1. Pt2Cu2Al [I4/mmm], on the lattice of Co2Cu2Al: PBEsol lowest optical phonon at the zone centre (negative if imaginary) 120.5 cm⁻¹
2. Pb₅SnTe₆ [P3̄m1]: GFN1-xTB (tight binding) lowest optical phonon at the zone centre (negative if imaginary) 35.67 cm⁻¹
3. Pb₃MgSe₄ [R3̄m]: r2SCAN lowest optical phonon at the zone centre (negative if imaginary) 37.45 cm⁻¹
4. BSi₂As [I4̄2d], (100)-plane biaxial strain: +0.5%: MACE-MPA-0 (machine-learned potential) lowest optical phonon at the zone centre (negative if imaginary) 94.15 cm⁻¹
5. Ca₃PbF₈ [Pm3̄m], (001)-plane biaxial strain: +0.8%: r2SCAN lowest optical phonon at the zone centre (negative if imaginary) 103.3 cm⁻¹, mean electronic relative permittivity 2.445, long-wavelength refractive index (mean over directions) 1.564, birefringence (extraordinary less ordinary index) -0.005
6. Ca₂MgPd₂ [Immm]: PBEsol lowest optical phonon at the zone centre (negative if imaginary) 95.52 cm⁻¹
7. Cd₂Zn₄SeS₅ [P1], uniaxial strain ∥ [001]: +2%: r2SCAN lowest optical phonon at the zone centre (negative if imaginary) 51.66 cm⁻¹, mean electronic relative permittivity 5.652, long-wavelength refractive index (mean over directions) 2.377
8. MgHgZn₂S₄ [R3m], (0001)-plane biaxial strain: +2.4%: r2SCAN lowest optical phonon at the zone centre (negative if imaginary) 30.30 cm⁻¹
9. CaO, +1.8% shear, axes [110] and [001]: r2SCAN+D4 lowest optical phonon at the zone centre (negative if imaginary) 286.5 cm⁻¹, mean electronic relative permittivity 3.527, long-wavelength refractive index (mean over directions) 1.878; vs measured: unstrained CaO (Fm-3m): refractive index = 1.837 (single crystal, at 589 nm, 298 K); unstrained CaO (rock-salt, Fm-3m): electronic permittivity = 3.3
10. SrOs₂O₆ [P3̄1m], (0001)-plane biaxial strain: +1.5%, cell clamped out of plane: SevenNet-l3i5 (machine-learned potential) lowest optical phonon at the zone centre (negative if imaginary) 93.30 cm⁻¹
11. Sc₃Pd₂Ni [P4/mmm], -3% axial strain along [110] at fixed cross-section: PBEsol lowest optical phonon at the zone centre (negative if imaginary) 78.14 cm⁻¹
12. W₃MoS₂Se₆ [P3m1], (0001)-plane biaxial strain: +0.75%: PET-OMat-S+D3(BJ) (machine-learned potential) lowest optical phonon at the zone centre (negative if imaginary) 16.11 cm⁻¹
13. Cu₂SnTe₃ [Imm2], under 1.5 GPa: PET-OMat-S (machine-learned potential) lowest optical phonon at the zone centre (negative if imaginary) 40.56 cm⁻¹
14. Sr₂Zn₂OSe₂F₂ [I4/mmm]: r2SCAN+D4 lowest optical phonon at the zone centre (negative if imaginary) -30.63 cm⁻¹, mean electronic relative permittivity 4.717, long-wavelength refractive index (mean over directions) 2.172, birefringence (extraordinary less ordinary index) -0.217
15. RbAgS [P6₃/mmc]: PET-OMAD-S (machine-learned potential) lowest optical phonon at the zone centre (negative if imaginary) 50.74 cm⁻¹
16. ZrRhPdCu [Pmmm]: PET-OMat-S (machine-learned potential) lowest optical phonon at the zone centre (negative if imaginary) 137.3 cm⁻¹